First-principles data

hexagonal IrKS2 (#194) by HSE → elastic Debye temperature 320.9 K
orthorhombic AuV2Ta6 (#71) by PET-OMAD-S (machine-learned potential) → lowest optical phonon at the zone centre (negative if imaginary) 41.98 cm⁻¹
orthorhombic Al5Ir4Ge (#65) by vdW-DF-C09 (remark: doubtful: it includes the strain energy of another functional's geometry) → formation energy -0.55 eV per atom
LiNbCoAl (F-43m), -1.6% uniaxial strain along [110] by HSE → theoretical band gap 0.93 eV
Zn2Si2As3Sb (C2) by SevenNet-0 (machine-learned potential) → lowest optical phonon at the zone centre (negative if imaginary) 61.43 cm⁻¹
VNi3 (P63/mmc), on the lattice of NbNi3 by MGGAC → theoretical band gap 0.00 eV
triclinic TiSOCl6 (#2) by HSEsol → theoretical band gap 3.63 eV
Li8Cu (I4/mmm), -2% biaxial strain in the (100) plane by PET-OMat-S (machine-learned potential) → volume 17.1 Å³ per atom
trigonal Al2Ag6Ni3Ir (#156), fixed IrNi3Cu6Al2 cell by LDA → density of states within about 0.4 eV of the Fermi level 0.450 states/eV per atom
hexagonal Cd3Ir2Sc3 (#189) by MS-B86bl → volume 19.6 Å³ per atom
rhombohedral Ru4Ti3Mg (#166) by r²SCAN → volume 14.4 Å³ per atom
Ga3Al2N2Sb3 (I-4m2) by GGA-PBEsol → density of states within about 0.2 eV of the Fermi level 0.452 states/eV per atom, elastic constant C11 21.15 GPa, elastic constant C12 141.4 GPa, elastic constant C13 74.24 GPa, elastic constant C33 90.07 GPa, elastic constant C44 22.27 GPa